First-principles data

Within DFT-r2SCAN, Hf3Cu6Ga5 (space group Immm) is found to have a Cu–Ga nearest-neighbor distance of 2.37 angstrom and a Hf–Cu nearest-neighbor distance of 2.82 angstrom.
intermetallic HfMoNi<sub>6</sub> (space group P-6m2) was studied in DFT-r2SCAN, where its electronic density of states N(E<sub>F</sub>) with SO coupling equals 0.62 per eV per atom.
intermetallic Y<sub>3</sub>Ni<sub>2</sub>PdIn<sub>3</sub> (space group P-62m) was studied in DFT-r2SCAN, where its V/N equals 20.7 Å3/atom.
Within DFT-r2SCAN, RbLiCu<sub>2</sub>(SO<sub>4</sub>)<sub>2</sub>(OH)·H<sub>2</sub>O (space group Cm) is found to have an E<sub>hull</sub> of 57 meV atom⁻¹, a cohesive energy of 4.09 eV/atom and a calculated density of 3.31 g/cm^3.
Cu2PtO5 (space group C2/c) was studied in r²SCAN+U, where its Cu–O nearest-neighbor distance equals 1.89 angstrom and its Pt–O nearest-neighbor distance equals 1.92 angstrom.
Li2LaNpF8 (space group I-4) was studied in DFT-r2SCAN, where its net spin moment equals 0.00 μB/atom.
Within DFT-r2SCAN, intermetallic CaLaPt<sub>4</sub>Sn<sub>2</sub> (space group P-6m2) is found to have a bandwidth of hyperbolic dispersion of 0.00 eV and an interband ε<sub>2</sub> averaged over 800–2500 nm of 28.
intermetallic Ba<sub>2</sub>CaBi<sub>2</sub> (space group Ibam) was studied in r²SCAN+rVV10, where its E<sub>hull</sub> equals 28 meV atom⁻¹, its cohesive energy equals 3.48 eV/atom, its calculated density equals 5.62 g/cm^3 and its E<sub>form</sub> (SOC) equals -1.110 eV/atom.